C₆H₆ on the (0001) surface of ruthenium / rev-vdW-DF2 / minimum adsorbate–surface C–Ru distance 2.15 angstrom / intramolecular C–C bond length of the adsorbed species 1.44 angstrom